Simulation summary

We ran r²SCAN+rVV10 on a (20-21) slab of Zr2RuGa3 [P63/mmc, No. 194] and found that its specific surface energy is 1.92 J/m^2.

We ran HSE06 on a neutral O vacancy in NaSmGeO4 [Pnma] (remark: 4f moments left out) and found that its net moment change per monovacancy (ΔM_vac) is 0.00 μB.